Calculated properties

rhombohedral Al3FeNbSc (R-3m, rhombohedral) by r2SCAN -> net magnetic moment μ 0.4 μ_B/atom
orthorhombic Rh3InTe2S3 (P212121, orthorhombic) by r2SCAN+rVV10 -> net magnetic moment μ 0.0 μ_B/atom
cubic Nb3Sb (Pm-3n, cubic) by MS2 -> net magnetic moment μ 0.0 μ_B/atom
Mo6Ni16Si7 (Fm-3m) by r2SCAN -> net magnetic moment μ 0.0 μ_B/atom
tetragonal ZnBe2Ir2 (P4/mbm, tetragonal) by r2SCAN -> net magnetic moment μ 0.0 μ_B/atom
orthorhombic Mn9Si2B8 (Immm, orthorhombic) by r2SCAN (remark: the magnetic order is undecided) -> net magnetic moment μ 0.5 μ_B/atom
tetragonal TiHfGe2SbTe (P4/nmm, tetragonal) by r2SCAN+rVV10 -> net magnetic moment μ 0.0 μ_B/atom
MgMo3 (P4/nmm) by r2SCAN -> net magnetic moment μ 0.0 μ_B/atom
tetragonal Pr2SeS2 (I-42d, tetragonal) by HSE06+D3 (remark: 4f moments left out) -> net magnetic moment μ 0.0 μ_B/atom
tetragonal Mg8PbAg16Ge7Se32 (P-4, tetragonal) by HSEsol -> net magnetic moment μ 0.0 μ_B/atom
tetragonal VSr2KO5 (I4/mcm, tetragonal) by r2SCAN -> net magnetic moment μ 0.0 μ_B/atom
tetragonal ZnCd2CuS4 (I-42m, tetragonal) by r2SCANh (remark: the magnetic order is undecided) -> net magnetic moment μ 0.0 μ_B/atom